Within scalar-relativistic LDA, the Ge + Re system (two neutral atoms in free space) (lowest electronic state found, head-on collision, by centre-of-mass energy) (remark: not checked against measurements) is found to have a minimum approach distance at an energy of 300 eV of 0.889 Å, a minimum approach distance at an energy of 1000 eV of 0.665 Å and a minimum approach distance at an energy of 3000 eV of 0.4914 Å.

the H + Mg system (two neutral atoms in free space) (lowest electronic state found, head-on collision, by centre-of-mass energy) was studied in scalar-relativistic Hartree-Fock (remark: not checked against measurements), where its minimum approach distance at an energy of 1000 eV equals 0.0999 Å.

Within scalar-relativistic r2SCAN, the Cl + Os system (two neutral atoms in free space) (lowest electronic state found, head-on collision, by centre-of-mass energy) (remark: not checked against measurements) is found to have a minimum approach distance at an energy of 300 eV of 0.829 Å, a minimum approach distance at an energy of 1000 eV of 0.595 Å and a minimum approach distance at an energy of 3000 eV of 0.421 Å.

an isolated pair of neutral Ne and Cu atoms (lowest electronic state found, head-on collision, by centre-of-mass energy) was studied in scalar-relativistic r2SCAN (remark: not checked against measurements), where its minimum approach distance at an energy of 1000 eV equals 0.4125 Å and its minimum approach distance at an energy of 3000 eV equals 0.2699 Å.

an isolated pair of neutral Li and Ga atoms (lowest electronic state found, head-on collision, by centre-of-mass energy) was studied in scalar-relativistic ωB97M-V (remark: not checked against measurements), where its minimum approach distance at an energy of 1 eV equals 1.768 Å, its minimum approach distance at an energy of 3 eV equals 1.518 Å, its minimum approach distance at an energy of 10 eV equals 1.189 Å, its minimum approach distance at an energy of 30 eV equals 0.900 Å, its minimum approach distance at an energy of 100 eV equals 0.646 Å and its minimum approach distance at an energy of 300 eV equals 0.4414 Å.

the Li + Se system (two neutral atoms in free space) (lowest electronic state found, head-on collision, by centre-of-mass energy) was studied in scalar-relativistic CCSD(T) (remark: not checked against measurements), where its minimum approach distance at an energy of 1 eV equals 1.540 Å, its minimum approach distance at an energy of 3 eV equals 1.428 Å, its minimum approach distance at an energy of 10 eV equals 1.209 Å, its minimum approach distance at an energy of 30 eV equals 0.935 Å, its minimum approach distance at an energy of 100 eV equals 0.667 Å and its minimum approach distance at an energy of 300 eV equals 0.4676 Å.

Within scalar-relativistic MP2, the Nb + Te system (two neutral atoms in free space) (lowest electronic state found, head-on collision, by centre-of-mass energy) (remark: not checked against measurements) is found to have a minimum approach distance at an energy of 1 eV of 1.935 Å, a minimum approach distance at an energy of 3 eV of 1.874 Å, a minimum approach distance at an energy of 10 eV of 1.732 Å, a minimum approach distance at an energy of 30 eV of 1.526 Å, a minimum approach distance at an energy of 100 eV of 1.233 Å and a minimum approach distance at an energy of 300 eV of 0.958 Å.

the Li + Ru system (two neutral atoms in free space) (lowest electronic state found, head-on collision, by centre-of-mass energy) was studied in scalar-relativistic LDA (remark: not checked against measurements), where its minimum approach distance at an energy of 1 eV equals 1.476 Å, its minimum approach distance at an energy of 3 eV equals 1.328 Å, its minimum approach distance at an energy of 10 eV equals 1.128 Å, its minimum approach distance at an energy of 30 eV equals 0.929 Å, its minimum approach distance at an energy of 100 eV equals 0.696 Å and its minimum approach distance at an energy of 300 eV equals 0.497 Å.

Within scalar-relativistic CCSD(T), the H + Sr system (two neutral atoms in free space) (lowest electronic state found, head-on collision, by centre-of-mass energy) (remark: not checked against measurements) is found to have a minimum approach distance at an energy of 1 eV of 1.463 Å, a minimum approach distance at an energy of 3 eV of 1.316 Å, a minimum approach distance at an energy of 10 eV of 1.050 Å, a minimum approach distance at an energy of 100 eV of 0.517 Å, a minimum approach distance at an energy of 300 eV of 0.3204 Å and a minimum approach distance at an energy of 1000 eV of 0.1773 Å.

Within scalar-relativistic CCSD(T), the B + Ar system (two neutral atoms in free space) (lowest electronic state found, head-on collision, by centre-of-mass energy) (remark: not checked against measurements) is found to have a minimum approach distance at an energy of 1 eV of 2.008 Å, a minimum approach distance at an energy of 3 eV of 1.595 Å, a minimum approach distance at an energy of 10 eV of 1.247 Å, a minimum approach distance at an energy of 30 eV of 0.996 Å, a minimum approach distance at an energy of 100 eV of 0.733 Å and a minimum approach distance at an energy of 300 eV of 0.4831 Å.

Within scalar-relativistic MP2, the Y + Cd system (two neutral atoms in free space) (lowest electronic state found, head-on collision, by centre-of-mass energy) (remark: not checked against measurements) is found to have a minimum approach distance at an energy of 3 eV of 2.164 Å, a minimum approach distance at an energy of 10 eV of 1.808 Å, a minimum approach distance at an energy of 30 eV of 1.495 Å, a minimum approach distance at an energy of 100 eV of 1.180 Å, a minimum approach distance at an energy of 300 eV of 0.927 Å and a minimum approach distance at an energy of 1000 eV of 0.688 Å.

the Sr + Ir system (two neutral atoms in free space) (lowest electronic state found, head-on collision, by centre-of-mass energy) was studied in scalar-relativistic ωB97M-V (remark: not checked against measurements; lacks spin-orbit coupling, which matters here), where its minimum approach distance at an energy of 1 eV equals 1.874 Å, its minimum approach distance at an energy of 3 eV equals 1.771 Å, its minimum approach distance at an energy of 10 eV equals 1.610 Å, its minimum approach distance at an energy of 30 eV equals 1.417 Å and its minimum approach distance at an energy of 100 eV equals 1.174 Å.

the K + Hf system (two neutral atoms in free space) (lowest electronic state found, head-on collision, by centre-of-mass energy) was studied in scalar-relativistic PBE0 (remark: not checked against measurements; lacks spin-orbit coupling, which matters here), where its minimum approach distance at an energy of 1 eV equals 2.381 Å, its minimum approach distance at an energy of 3 eV equals 2.050 Å, its minimum approach distance at an energy of 10 eV equals 1.701 Å, its minimum approach distance at an energy of 30 eV equals 1.403 Å and its minimum approach distance at an energy of 100 eV equals 1.087 Å.

the isolated neutral As–As diatomic system (lowest electronic state found, head-on collision, by centre-of-mass energy) was studied in scalar-relativistic ωB97M-V (remark: not checked against measurements), where its minimum approach distance at an energy of 1000 eV equals 0.596 Å and its minimum approach distance at an energy of 3000 eV equals 0.4144 Å.

Within scalar-relativistic CCSD(T), the Cs + Ta system (two neutral atoms in free space) (lowest electronic state found, head-on collision, by centre-of-mass energy) (remark: not checked against measurements; lacks spin-orbit coupling, which matters here; less sure, as one determinant describes the pair poorly) is found to have a minimum approach distance at an energy of 3 eV of 2.179 Å and a minimum approach distance at an energy of 10 eV of 1.883 Å.

Within scalar-relativistic PBE0, the Be + Pt system (two neutral atoms in free space) (lowest electronic state found, head-on collision, by centre-of-mass energy) (remark: not checked against measurements) is found to have a minimum approach distance at an energy of 300 eV of 0.588 Å, a minimum approach distance at an energy of 1000 eV of 0.3937 Å and a minimum approach distance at an energy of 3000 eV of 0.2522 Å.

Within scalar-relativistic CCSD(T), the Na + In system (two neutral atoms in free space) (lowest electronic state found, head-on collision, by centre-of-mass energy) (remark: not checked against measurements) is found to have a minimum approach distance at an energy of 1000 eV of 0.508 Å and a minimum approach distance at an energy of 3000 eV of 0.3383 Å.

the Y + Hf system (two neutral atoms in free space) (lowest electronic state found, head-on collision, by centre-of-mass energy) was studied in scalar-relativistic PBE0 (remark: not checked against measurements), where its minimum approach distance at an energy of 300 eV equals 0.934 Å, its minimum approach distance at an energy of 1000 eV equals 0.692 Å and its minimum approach distance at an energy of 3000 eV equals 0.512 Å.

an isolated pair of neutral He and W atoms (lowest electronic state found, head-on collision, by centre-of-mass energy) was studied in scalar-relativistic r2SCAN (remark: not checked against measurements), where its minimum approach distance at an energy of 300 eV equals 0.4719 Å, its minimum approach distance at an energy of 1000 eV equals 0.2977 Å and its minimum approach distance at an energy of 3000 eV equals 0.183 Å.

the Si + Ni system (two neutral atoms in free space) (lowest electronic state found, head-on collision, by centre-of-mass energy) was studied in scalar-relativistic Hartree-Fock (remark: not checked against measurements), where its minimum approach distance at an energy of 3 eV equals 1.731 Å, its minimum approach distance at an energy of 10 eV equals 1.416 Å, its minimum approach distance at an energy of 30 eV equals 1.142 Å, its minimum approach distance at an energy of 100 eV equals 0.882 Å, its minimum approach distance at an energy of 300 eV equals 0.677 Å and its minimum approach distance at an energy of 1000 eV equals 0.4579 Å.

an isolated pair of neutral Ca and I atoms (lowest electronic state found, head-on collision, by centre-of-mass energy) was studied in scalar-relativistic CCSD(T) (remark: not checked against measurements), where its minimum approach distance at an energy of 1 eV equals 2.128 Å, its minimum approach distance at an energy of 3 eV equals 2.026 Å, its minimum approach distance at an energy of 10 eV equals 1.808 Å, its minimum approach distance at an energy of 30 eV equals 1.518 Å, its minimum approach distance at an energy of 100 eV equals 1.174 Å and its minimum approach distance at an energy of 300 eV equals 0.875 Å.

the Sc + Os system (two neutral atoms in free space) (lowest electronic state found, head-on collision, by centre-of-mass energy) was studied in scalar-relativistic ωB97M-V (remark: not checked against measurements; lacks spin-orbit coupling, which matters here), where its minimum approach distance at an energy of 1 eV equals 1.634 Å, its minimum approach distance at an energy of 3 eV equals 1.564 Å, its minimum approach distance at an energy of 10 eV equals 1.439 Å, its minimum approach distance at an energy of 30 eV equals 1.274 Å and its minimum approach distance at an energy of 100 eV equals 1.053 Å.

Within scalar-relativistic Hartree-Fock, the H + Rh system (two neutral atoms in free space) (lowest electronic state found, head-on collision, by centre-of-mass energy) (remark: not checked against measurements) is found to have a minimum approach distance at an energy of 1000 eV of 0.1906 Å and a minimum approach distance at an energy of 3000 eV of 0.1021 Å.

Within scalar-relativistic ωB97M-V, the Al + As system (two neutral atoms in free space) (lowest electronic state found, head-on collision, by centre-of-mass energy) (remark: not checked against measurements) is found to have a minimum approach distance at an energy of 1000 eV of 0.4743 Å and a minimum approach distance at an energy of 3000 eV of 0.3141 Å.